Computed values

When MoPt2-type VPt2 (+1% biaxial strain in the (001) plane) is calculated with PET-MAD-S 1.6 (machine-learned potential), the strain energy Es is 3.183 meV/atom and the direction-averaged in-plane stress σip (positive for tension) is 3.529 GPa.

When rhombohedral ordered Ge0.5Si0.5C (space group #160) (+1% uniaxial strain along [0001], other dimensions held) is calculated with PBEsol, the strain energy Es is 1.593 meV/atom and the stress along the uniaxial loading direction (positive for tension) is 4.470 GPa.

When InGaSeTe (space group P3m1) (-1.5% biaxial strain in the (0001) plane) is calculated with vdW-DF3-opt1, the strain energy Es is 3.570 meV/atom and the direction-averaged in-plane stress σip (positive for tension) is -1.175 GPa.

We ran PBEsol on rhombohedral CsAcSeTe (space group #160) (-2.4% uniaxial strain along [0001]) and found that its strain energy Es is 2.504 meV/atom and its stress along the uniaxial loading direction (positive for tension) is -0.808 GPa.

When Y3Ru2In (space group P4/mmm) (-1% biaxial strain in the (110) plane) is calculated with SevenNet-l3i5 (machine-learned potential), the strain energy Es is 0.959 meV/atom and the direction-averaged in-plane stress σip (positive for tension) is -0.695 GPa.

When orthorhombic NbVN2 (space group #44) (+1.2% uniaxial strain along [001]) is calculated with SevenNet-l3i5 (machine-learned potential), the strain energy Es is 1.122 meV/atom and the stress along the uniaxial loading direction (positive for tension) is 2.978 GPa.

When orthorhombic ordered Ta0.5Nb0.5Bi (space group #25) (-1% biaxial strain in the (010) plane) is calculated with PBEsol, the strain energy Es is 1.849 meV/atom and the direction-averaged in-plane stress σip (positive for tension) is -1.286 GPa.

We ran PET-OMAD-S (machine-learned potential) on tetragonal Mn2P (space group #140) (+2.4% shear strain between [001] and [110]) and found that its strain energy Es is 2.208 meV/atom and its shear stress τ is 2.923 GPa.

We ran PET-OMat-S (machine-learned potential) on tetragonal Al2BP2As (space group #119) (+1% uniaxial strain along [100]) and found that its strain energy Es is 0.819 meV/atom and its stress along the uniaxial loading direction (positive for tension) is 1.405 GPa.

When trigonal Pd2In3 (space group #164) (+2% uniaxial strain along [11-20], other dimensions held) is calculated with PET-OMat-S (machine-learned potential), the strain energy Es is 2.962 meV/atom and the stress along the uniaxial loading direction (positive for tension) is 2.240 GPa.

We ran PET-OMat-S+D3(BJ) (machine-learned potential) on cubic ordered Ga0.25Al0.75As (space group #215) (-3% biaxial strain in the (001) plane) and found that its strain energy Es is 14.43 meV/atom and its direction-averaged in-plane stress σip (positive for tension) is -3.505 GPa.

When tetragonal ordered AlP0.5As0.5 (space group #115) (-2.4% uniaxial strain along [001]) is calculated with PBEsol, the strain energy Es is 2.903 meV/atom and the stress along the uniaxial loading direction (positive for tension) is -1.735 GPa.

We ran SevenNet-l3i5+D3(BJ) (machine-learned potential) on rhombohedral MgBi2Te4 (space group #166) (+3.6% shear strain between [0001] and [1-100]) and found that its strain energy Es is 3.406 meV/atom and its shear stress τ is 0.984 GPa.

We ran r2SCAN on rhombohedral Ga7P3As2Sb2 (space group #160) (+1.2% shear strain between [11-20] and [0001]) and found that its strain energy Es is 0.414 meV/atom and its shear stress τ is 0.475 GPa.

When orthorhombic Li2MgCdBiSb (space group #25) (+5.4% shear strain between [001] and [100]) is calculated with r²SCAN+SOC, the strain energy Es is 6.435 meV/atom and the shear stress τ is 1.497 GPa.

We ran r2SCAN on orthorhombic SrPtO3 (space group #74) (+2% biaxial strain in the (100) plane, other dimensions held) and found that its strain energy Es is 12.63 meV/atom and its direction-averaged in-plane stress σip (positive for tension) is 7.695 GPa.

When tetragonal ordered Sn0.25Ge0.125Si0.625 (space group #111) (+3% uniaxial strain along [110]) is calculated with PBEsol, the strain energy Es is 6.924 meV/atom and the stress along the uniaxial loading direction (positive for tension) is 2.988 GPa.

We ran PBEsol+U on hexagonal ZnSe (+1% uniaxial strain along [11-20], other dimensions held) and found that its strain energy Es is 0.714 meV/atom and its stress along the uniaxial loading direction (positive for tension) is 1.010 GPa.

When rhombohedral Mg2Cd3S4Se (space group #160) (+0.75% biaxial strain in the (10-10) plane) is calculated with MACE-MPA-0 (machine-learned potential), the strain energy Es is 0.626 meV/atom and the direction-averaged in-plane stress σip (positive for tension) is 0.521 GPa.

When monoclinic SrY2F8 (space group #12) (-1.5% uniaxial strain along [001]) is calculated with rev-vdW-DF2, the strain energy Es is 1.283 meV/atom and the stress along the uniaxial loading direction (positive for tension) is -2.036 GPa.

When fluorite-type CoSi2 (space group #225) (+2% biaxial strain in the (001) plane) is calculated with PET-OMAD-S (machine-learned potential), the strain energy Es is 8.715 meV/atom and the direction-averaged in-plane stress σip (positive for tension) is 5.344 GPa.

We ran r²SCAN+rVV10 on InAl4N2P3 (space group R3m) (+3% biaxial strain in the (10-10) plane) and found that its strain energy Es is 19.37 meV/atom and its direction-averaged in-plane stress σip (positive for tension) is 5.872 GPa.

We ran PBEsol on orthorhombic ordered In0.25Al0.75Sb (space group #25) (-0.8% uniaxial strain along [100]) and found that its strain energy Es is 0.443 meV/atom and its stress along the uniaxial loading direction (positive for tension) is -0.586 GPa.

We ran r2SCAN on brownmillerite-type Sr2In2O5 (+2.4% biaxial strain in the (100) plane) and found that its strain energy Es is 8.951 meV/atom and its direction-averaged in-plane stress σip (positive for tension) is 3.772 GPa.